Simulation summary

| Formula | Space group | Functional | Average volume per atom [Å³ per atom] |
|---|---|---|---|
| NiNa₂CuO₄ | P2/m | DFT (r2SCAN) | 10.0 |
| Ca₂LaNaSe₄ | Cmmm | PET-OMAD-S (machine-learned potential) | 26.5 |